Calculated properties

According to r²SCAN+rVV10, ordered Sc2Te2.5S0.5 (space group C2/m, #12) (remark: without LO-TO splitting) has a highest zone-center phonon frequency of 280 cm⁻¹.